Calculated properties

According to HSE06 hybrid DFT, orthorhombic PuAuCsSe3 [Cmcm] has a theoretical direct gap Eg^dir of 0.90 eV.
At the HSE06 hybrid DFT level, FrF5 [C2/c] shows a theoretical direct gap Eg^dir of 2.36 eV, a theoretical SOC-corrected band gap of 2.26 eV and a theoretical smallest direct gap including spin–orbit coupling (SOC) of 2.27 eV.
According to r2SCAN+U+rVV10, C9H10CoO9 [P-1] has a theoretical direct gap Eg^dir of 2.95 eV.
At the HSE06 hybrid DFT level, orthorhombic NHS7 [Pnma] shows a theoretical direct gap Eg^dir of 3.62 eV and a theoretical SOC-corrected band gap of 3.62 eV.
According to HSE06 hybrid DFT, triclinic Sb2S6O21 [P-1] has a theoretical direct gap Eg^dir of 6.06 eV, a theoretical SOC-corrected band gap of 5.80 eV and a theoretical smallest direct gap including spin–orbit coupling (SOC) of 5.86 eV.
According to HSE06 hybrid DFT, beta-TiCl3 has a theoretical direct gap Eg^dir of 2.53 eV.
According to HSE06 hybrid DFT, triclinic Ba2SeS6 [P-1] has a theoretical direct gap Eg^dir of 2.10 eV and a theoretical SOC-corrected band gap of 2.00 eV.
At the HSE06 hybrid DFT level, O3-NaTiS2 [R-3m] shows a theoretical direct gap Eg^dir of 1.94 eV.
Experiment gives Ga2.25As0.75Se2.25 (alloy, sphalerite, F-43m) a band gap of 1.7 eV (conductivity and Hall vs temperature). According to GW (G₀W₀@r2SCAN), monoclinic Ga3AsSe3 [Cm] has a theoretical direct gap Eg^dir of 1.66 eV, a quasiparticle weight at the valence band maximum of 0.76, a QP weight at the CBM of 0.79, a theoretical SOC-corrected band gap of 1.62 eV and a theoretical smallest direct gap including spin–orbit coupling (SOC) of 1.65 eV.
According to HSE06 hybrid DFT, rhombohedral RbRhSe2O8 [R-3] has a theoretical direct gap Eg^dir of 3.89 eV and a theoretical SOC-corrected band gap of 3.86 eV.
According to HSE06 hybrid DFT, rhombohedral BiBO3 [R3m] has a theoretical direct gap Eg^dir of 4.94 eV, a theoretical SOC-corrected band gap of 4.12 eV and a theoretical smallest direct gap including spin–orbit coupling (SOC) of 4.57 eV.
At the GW (G₀W₀@r2SCAN) level, BaPd2S4 [P21/m] shows a theoretical direct gap Eg^dir of 1.88 eV, a quasiparticle weight at the valence band maximum of 0.73, a QP weight at the CBM of 0.74, a theoretical SOC-corrected band gap of 1.74 eV and a theoretical smallest direct gap including spin–orbit coupling (SOC) of 1.82 eV.
According to HSE06 hybrid DFT, Fr2KPbF6 [Fm-3m] has a theoretical direct gap Eg^dir of 1.54 eV and a theoretical SOC-corrected band gap of 1.40 eV.
At the HSE06 hybrid DFT level, tetragonal NaK2HTe [P4/mmm] shows a theoretical direct gap Eg^dir of 3.24 eV, a theoretical SOC-corrected band gap of 2.30 eV and a theoretical smallest direct gap including spin–orbit coupling (SOC) of 3.09 eV.
According to HSE06 hybrid DFT, orthorhombic VCrZnO4 [Imma] has a theoretical direct gap Eg^dir of 2.93 eV.
According to HSE06 hybrid DFT, rhombohedral AgK2AsBr6 [R-3] has a theoretical direct gap Eg^dir of 2.85 eV and a theoretical SOC-corrected band gap of 1.89 eV.